Calculated properties

Y4Co4InGa in No. 5 by DFT-LDA (remark: doubtful: it includes the strain energy of another functional's geometry) → energy of mixing from Y2Co2Ga and Y2Co2In in the C2/c structure -4.024 meV/atom